## SiCl4 adsorbed on β-Si3N4(0001) with 6.0 F and 6.0 NH per nm², coverage 0.67 per nm², intact
RPA@PBEsol//r2SCAN+rVV10 results
remark: not checked against measurements
adsorption energy (negative if bound): -0.28 eV

## gaseous BH3(NHMe2), name: (dimethylamine)trihydridoboron
r2SCAN-D4//ωB97X-D3(BJ) results
remark: not checked against measurements
vertical ionization energy: 10.05 eV
adiabatic ionization energy: 8.64 eV

## chlorine interstitial (Cl_i) in a-In-Ga-Zn-O with In:Ga:Zn = 4:2:3, E_F at the CBM, referenced to ½Cl2
DFT-r2SCAN results
remark: a learned potential made the glass; not checked against measurements
standard deviation over sites of the formation energy (charge -1): 0.52 eV

## amorphous oxide of In and Zn in the atomic ratio 1:1, O atom (bonded to 2 In and 1 Zn; 2.84 Å from the defect) at interstitial H (charge -1; as H on metal; nearest metals Zn at 1.7 Å, In at 1.8 Å, In at 3.1 Å, Zn at 3.1 Å and In at 3.3 Å)
HSE06 on r2SCAN geometries results
remark: such values missed their lab check; a learned potential made the glass; usually not the lowest form at this charge; includes a lasting rearrangement of the glass
quadrupole coupling C_Q of ¹⁷O: 5.86 MHz

## zircon-type hafnium silicate, (V_O + V_O) complex, charge -1, spin 1/2, about C1 symmetry, nucleus: Hf with 6 O at 2.13 to 2.58 Å, with the most spin
DFT-HSE06 results
remark: this charge is never the stable one
net spin on the atom (in its Voronoi cell): 0.344 electrons
net s spin on the atom (in its PAW sphere): 0.002 electrons
net p spin on the atom (in its PAW sphere): 0.002 electrons
net d spin on the atom (in its PAW sphere): 0.266 electrons

## In2S3 monolayer (α-In2Se3 prototype), in a form with sixfold metals and the middle anion centred (AbCaB), on its own relaxed lattice
DFT-PBEsol results
remark: not checked against measurements
energy relative to the polar form: -21.84 meV per 5-atom cell

## otherwise clean Ge(001)-2×1 with one P atom at the other end of the first atom's dimer, reaction H* + H* → H2(g) (recombinative desorption) at neighbouring atoms of two dimers in one row (Ge-H and Ge-H), cell cross-section 2.56 nm² parallel to the surface
transition-state theory on rev-vdW-DF2//r2SCAN+rVV10 results
remark: r2SCAN+rVV10 missed its lab check on barriers
log10 of the rate constant of crossing the barrier in s⁻¹ (300 °C): 2.3
log10 of the rate constant of crossing the barrier in s⁻¹ (400 °C): 3.9
log10 of the rate constant of crossing the barrier in s⁻¹ (500 °C): 5.2

## H2SO4-induced splitting of Ti(OH)3-OTi(OH)3 (TiO2 model cluster) at its Ti–O bond under aqueous conditions, reactants plus 3 explicit H2O, preformed etchant complex conc. 1 M, incoming group attaches to the metal first
ωB97M-V/SMD//B3LYP-D4 results
remark: this method missed its lab check; includes the metal's uptake of water; the metal may hold too few waters; forms with a further bridge, which can be much lower, were left out
electronic energy of the reactant complex relative to the separated reactants: -106.5 kJ/mol
electronic energy of the first transition state relative to the separated reactants (Ti-O forms): -44.5 kJ/mol
electronic energy of the intermediate relative to the separated reactants (with the bond whole and a new group other than water on the metal): -115.4 kJ/mol
electronic energy of the second transition state relative to the separated reactants (Ti-O breaks): -98.4 kJ/mol
electronic energy of the product complex relative to the separated reactants: -101.5 kJ/mol

## aqueous cleavage of the In-O bond of In(OH)2(H2O)-OSn(OH)3 (a cluster model of an oxide of In, Ga, Zn or Sn, such as IGZO or ITO) by water, extra explicit H2O: 3, medium: pure water, reaction: hydrolysis
ωB97M-V/SMD//B3LYP-D4 results
remark: this method missed its lab check; the metal has fewer neighbors than in many solids, so may react far more easily than its film; the metal may hold too few waters; ωB97M-V's barriers on metals are below measured ones; forms with a further bridge, which can be much lower, were left out
gas-phase electronic part of the Gibbs energy barrier at 25 °C: -0.5 kJ/mol
continuum solvation part of the Gibbs energy barrier at 25 °C: 24.4 kJ/mol
zero-point part of the Gibbs energy barrier at 25 °C: 5.1 kJ/mol
thermal enthalpy part of the Gibbs energy barrier at 25 °C: -6.9 kJ/mol
entropic (-TΔS) part of the Gibbs energy barrier at 25 °C: 14.6 kJ/mol

## InF3(01-12), ligand transfer F* + BCl3 → Cl* + BFCl2, which hands Cl to a top In atom (originally bonded to 6 F), 1.17 nm² cell
ωB97M-V//r2SCAN+rVV10 results
remark: not checked against measurements
adsorption energy before reaction (negative if bound): -1.14 eV
reaction energy (from the separated reactants to the separated products): -0.95 eV
reaction energy (from the separated reactants to the adsorbed products, before desorption): -1.26 eV
desorption energy of the gaseous product: 0.31 eV

## monoclinic Hf0.5Zr0.5O2, space group P21/c, doped with gadolinium (12.5% of cation sites) and containing 3.12% compensating oxygen vacancies, in-plane lattice fixed to the polar phase's (111) plane at +2% biaxial strain, most stable orientation of this phase, one Hf14Zr14Gd4O62 special quasirandom structure
r2SCAN+rVV10 results
mean Born effective charge of Gd: 4.01 e
mean Born effective charge of Hf: 5.14 e
mean Born effective charge of Zr: 5.20 e
mean Born effective charge of O: -2.59 e

## elementary step SiCl2N(C(CH3)(NCH3))(CH3)* → SiClN(C(CH3)(NCH3))(CH3)* + Cl* on the nickel-terminated (100) surface of δ-Ni2Si (lattice parameters b < a < c)
rev-vdW-DF2 results
remark: this method missed its lab check
activation barrier from the adsorbed reactant: 0.25 eV

## amorphous oxide with a metal composition of In:Ga:Zn = 3:1:2, O atom (bonded to 1 In, 1 Ga and 1 Zn; 3.66 Å from the defect) at interstitial H (charge -1; as a hydroxyl; nearest metals Zn at 2.5 Å, Ga at 2.9 Å, In at 2.9 Å, Ga at 2.9 Å and In at 3.0 Å)
LAK on r2SCAN geometries results
remark: such values missed their lab check; a learned potential made the glass; it may ionize in a larger cell; metals trap two of the electrons, and in HSE06 such forms are almost never as stable as charge +1
quadrupole coupling C_Q of ¹⁷O: 5.17 MHz

## amorphous Ta2O5 with 4.7 OH per nm², reaction O-H* + HfCpCl3 → O-Hf(C5H5)Cl2* + HCl (HfCpCl3 = trichloro(cyclopentadienyl)hafnium), 1.27 nm² cell, gas at 10 Pa
transition-state theory on rev-vdW-DF2//r2SCAN+rVV10 results
remark: this method missed its lab check on sticking probabilities; one patch of a glass that a learned potential made; other bonds change too; the slab has a lower form; with estimated vibrations
log10 of the reverse rate constant in s⁻¹ (250 °C): 10.1
log10 of the reaction probability per collision (250 °C): 0.0

## amorphous WO3 with 4.1 × 10¹⁴ OH/cm² (model of W native oxide), reaction Ru(tmm)(CO)3 → C7H5O3Ru* + H* (by C-H scission; Ru(tmm)(CO)3 = tricarbonyl(trimethylenemethane)ruthenium), 1.46 nm² supercell, gas pressure 10 Pa
transition-state theory on HSE06-D3(BJ)//r2SCAN+rVV10 results
remark: r2SCAN+rVV10 missed its lab check on sticking probabilities; one patch of a glass that a learned potential made; the product can fall back, so it assumes a further step that takes 1 s; with estimated vibrations
log10 of the net rate per site in s⁻¹, ignoring competing reactions (150 °C): -24.1
log10 of the net rate per site in s⁻¹, ignoring competing reactions (250 °C): -22.2
log10 of the net rate per site in s⁻¹, ignoring competing reactions (350 °C): -20.9
log10 of the net rate per site in s⁻¹, ignoring competing reactions (450 °C): -19.9

## [Pb(H2O)6]²⁺ + C3H3N2⁻ = [Pb(C3H4N2)(OH)(H2O)2]⁺ + 3 H2O (aqueous), ligand, in any protonation state: pyrazole
r2SCAN-D4/SMD//B3LYP-D4 with no outer waters results
remark: the same calculation in ωB97M-V/SMD missed its lab check; the method's mean absolute error on like measurements is 8.8 log units
log10 of the binding constant at 25 °C: 15.7

## clean w-ZnO(10-10), reaction Zn* + 2 HCl(g) + 2 CH3CN(g) → Zn vacancy holding 2 H + ZnCl2(CH3CN)2(g) at a top Zn atom (originally bonded to 3 O), simulation cell with a 1.34 nm² cross-section parallel to the surface
rev-vdW-DF2//r2SCAN+rVV10 results
remark: not checked against measurements
overall reaction energy per atom removed: -2.20 eV

## anatase GeO2, stress-free, space group I41/amd, the ideal anatase cell's axes a ≤ b, single domain at 0 K and fixed strain
DFT-PBEsol results
remark: the same calculation in r2SCAN+rVV10 missed its lab check
static permittivity along a: 13.7
static permittivity along b: 13.7
static permittivity along c: 8.37

## V_O–H complex with a single H in low-density a-InGaZnO4 (density 4.75 g/cm³)
DFT-r2SCAN results
remark: a learned potential made the glass; not checked against measurements; the RPA puts such levels lower in energy; some of its traps are shallow in r2SCAN, and may ionise in a larger cell
standard deviation over sites of the transition level (+1/-1): 0.25 eV
standard deviation over sites of the transition level (+1/-1, after any downhill hop at each charge): 0.26 eV

## N at the asymmetric 82° grain boundary (-1 3 -2)/(-1 0 1) in C54 TiSi2, lowest arrangement found, 4.97 solute atoms per nm², with a the shortest axis and c the longest
RPBE results
remark: not checked against measurements; the solute changed the boundary's structure; a lower structure may exist
segregation energy from its most stable site in bulk TiSi2 (negative if bound) (mean per solute atom): -1.31 eV

## bare Co(0001), F atom (bonded to 3 Co of the surface; one of 3 alike) of reacted ClF3 (split into Cl (on Co) and 3 × F (on Co)), coverage 1.19 per nm²
r2SCAN+rVV10 results
remark: other products may be lower
shortest bond length F-Co (to the surface): 1.97 Å
longest bond length F-Co (to the surface): 2.10 Å
height above the adsorbate-free surface's top heavy atom: 1.5 Å

## gaseous Co(SiCl3)(tmeda)Cl, tmeda: tetramethylethylenediamine
ωB97M-V//ωB97X-D3(BJ) results
ground-state spin multiplicity: 4

## bimolecular gas-phase exchange WOCl4 + AlH3 → WH(O)Cl3 + AlH2Cl
ωB97X-D3(BJ) results
W-Cl distance (reacting bond in the first reactant): 2.28 Å
W-Cl Mayer bond order (reacting bond in the first reactant): 1.10
Hirshfeld charge on the W in the first reactant: 0.69 e
Al-H distance (reacting bond in the second reactant): 1.59 Å
Al-H Mayer bond order (reacting bond in the second reactant): 0.95
Hirshfeld charge on the Al in the second reactant: 0.49 e

## hexagonal Laves phase TaCr2, cell and coordinates from the r²SCAN meta-GGA
r2SCAN with spin–orbit coupling results
ballistic conductance per area (across the (0001) plane): 0.631 ×10¹⁵ S/m²
ballistic conductance per area (across the (10-10) plane): 0.493 ×10¹⁵ S/m²
ballistic conductance per area (across the (11-20) plane): 0.512 ×10¹⁵ S/m²
ballistic conductance per area (across the (10-11) plane): 0.525 ×10¹⁵ S/m²